Computed values

r2SCAN gives GaNiPdTi [F-43m] a density of states within about 0.2 eV of the Fermi level of 0.790 states/eV per atom, a mean Fermi velocity of 3.021 10⁵ m/s, a shear modulus (Hill average) of 31.41 GPa, a Young's modulus (Hill average) of 88.97 GPa, an elastic constant C11 of 188.3 GPa and an elastic constant C12 of 171.2 GPa.
LDA predicts that InMn2Ti [P4/mmm] (remark: doubtful) has a density of states within about 0.2 eV of the Fermi level of 0.561 states/eV per atom, a mean Fermi velocity of 2.211 10⁵ m/s, a spin polarisation near the Fermi level of -58.50 % and a largest spin moment on one atom of 1.834 μB.
BEEF-vdW predicts that Fe3MnPdPt5 [Pmm2] (remark: not the ground state) has a density of states within about 0.2 eV of the Fermi level of 0.769 states/eV per atom, a spin polarisation near the Fermi level of -43.12 % and a largest spin moment on one atom of 3.805 μB.
LDA gives HfZrI4Cl2 [C2] (remark: doubtful) a density of states within about 0.2 eV of the Fermi level of 0.484 states/eV per atom.